{"compound": "gaseous Zr(NEtMe)2", "system": "name: bis(ethylmethylamido)zirconium", "method": "ωB97M-V//ωB97X-D3(BJ)", "remark": "a ground state's spin is unsure; spin-contaminated", "Zr 4d contribution to the orbital from which the electron is removed in vertical ionisation [%]": 47, "Zr 5s contribution to the orbital from which the electron is removed in vertical ionisation [%]": 44, "proportion of the orbital vacated on vertical ionisation lying outside the occupied shells of the free atoms [%]": 4, "RMS radius of the vertically ionized orbital [angstrom]": 1.9}
{"compound": "gaseous ZrEtCl", "system": "name: chloro(ethyl)zirconium", "method": "ωB97M-V//ωB97X-D3(BJ)", "remark": "a ground state's spin is unsure", "Zr 4d contribution to the orbital from which the electron is removed in vertical ionisation [%]": 47, "Zr 5s contribution to the orbital from which the electron is removed in vertical ionisation [%]": 43, "proportion of the orbital vacated on vertical ionisation lying outside the occupied shells of the free atoms [%]": 5, "RMS radius of the vertically ionized orbital [angstrom]": 1.8}
{"compound": "gaseous ZrCl2Br", "system": "name: bromodichlorozirconium", "method": "ωB97M-V//ωB97X-D3(BJ)", "Zr 4d contribution to the orbital from which the electron is removed in vertical ionisation [%]": 72, "Zr 5s contribution to the orbital from which the electron is removed in vertical ionisation [%]": 22, "proportion of the orbital vacated on vertical ionisation lying outside the occupied shells of the free atoms [%]": 5, "RMS radius of the vertically ionized orbital [angstrom]": 1.5}
{"compound": "gaseous ZrMe(OMe)", "system": "name: methoxo(methyl)zirconium", "method": "ωB97M-V//ωB97X-D3(BJ)", "remark": "a ground state's spin is unsure", "Zr 4d contribution to the orbital from which the electron is removed in vertical ionisation [%]": 92, "proportion of the orbital vacated on vertical ionisation lying outside the occupied shells of the free atoms [%]": 7, "RMS radius of the vertically ionized orbital [angstrom]": 1.4}
{"compound": "gaseous Zr(NH2)2(NMe2)", "system": "name: diamido(dimethylamido)zirconium", "method": "ωB97M-V//ωB97X-D3(BJ)", "Zr 4d contribution to the orbital from which the electron is removed in vertical ionisation [%]": 64, "Zr 5s contribution to the orbital from which the electron is removed in vertical ionisation [%]": 32, "RMS radius of the vertically ionized orbital [angstrom]": 1.7}